Calculated properties

The (001) surface plane of RbHf₄Ta₂N₉ (#2) was studied in r2SCAN (remark: may be polar), where its surface energy γ equals 0.71 J/m2.
Within r2SCAN, the (022̄1) surface plane of Na₃CrGe₁₂Te₁₆ (#160) is found to have a surface energy γ of 0.24 J/m2.
Within r2SCAN, the (100) surface of YScS3 (Fddd) is found to have a surface energy γ of 0.49 J/m2.
The (101) surface of KNaLa2V2O8 (P21/m) was studied in r2SCAN, where its surface energy γ equals 0.61 J/m2.
Within r2SCAN, the (110) surface of BeGa2SiN4 (Pc) is found to have a surface energy γ of 2.20 J/m2.
The (112) surface plane of W₄BeB₄ (#12) was studied in r2SCAN, where its surface energy γ equals 2.50 J/m2.
Within r2SCAN, the (331̄) surface plane of Pd₅Sb₃ (#15) is found to have a surface energy γ of 0.63 J/m2.
Within r2SCAN+rVV10, the (001) surface plane of Cu₄ZnGa₂GeS₈ (#111) is found to have a surface energy γ of 0.65 J/m2.
The (110) surface plane of Cs₃CaSn₂Br₉ (#62) was studied in r2SCAN+rVV10 (remark: perhaps lowered by a distortion), where its surface energy γ equals 0.21 J/m2.
The (310) surface of Zr3Ta2Ga3C (Cmcm) was studied in r2SCAN, where its surface energy γ equals 2.03 J/m2.
The (101) surface of La4Os (I41/amd) was studied in LDA, where its surface energy γ equals 0.72 J/m2.
Within r2SCAN, the (114) surface plane of Fe₇Al (#139) is found to have a surface energy γ of 2.43 J/m2.
The (010) surface plane of TlSnNb₂S₄ (#25) was studied in r2SCAN+rVV10, where its surface energy γ equals 0.47 J/m2.
Within r2SCAN, the (111) surface plane of Hf₄MnOs₂Ir (#123) (no spin) is found to have a surface energy γ of 2.90 J/m2.
The (001) surface plane of ordered Na₀.₅Li₀.₅SbSe₂ (#74) was studied in r2SCAN+rVV10, where its surface energy γ equals 0.35 J/m2.
The (111̄) surface plane of AlWO₄ (#12) was studied in r2SCAN+U, where its surface energy γ equals 1.64 J/m2.
Within r2SCAN, the (110) surface plane of Cd₂₃PtSe₂₄ (#8) is found to have a surface energy γ of 0.35 J/m2.
The (111̄) surface plane of AuHf₂(PO₄)₃ (#5) was studied in r2SCAN, where its surface energy γ equals 0.75 J/m2.
Within r2SCAN, the (101̄) surface plane of LiHf₂N₃ (#12) is found to have a surface energy γ of 1.33 J/m2.
Within r2SCAN, the (111) surface plane of m-ZrO₂ is found to have a surface energy γ of 1.35 J/m2. When ZrO2 (monoclinic, P21/c) is measured, the mean surface energy is 3.4 J/m² (surface enthalpy, anhydrous surface, averaged over facets, calorimetry on nanoparticles).
The (0001) surface plane of Nb₆Ni₁₆Ge₃As₄ (#166) (no spin) was studied in r2SCAN, where its surface energy γ equals 1.86 J/m2.
Within r2SCAN+rVV10, the (110) surface plane of CdBe₃Te₄ (#215) is found to have a surface energy γ of 0.45 J/m2.
Within r2SCAN, the (303̄2) surface plane of FeRuP (#189) is found to have a surface energy γ of 1.80 J/m2.
The (150) surface plane of AlSi₄C₄N (#36) was studied in r2SCAN, where its surface energy γ equals 2.54 J/m2.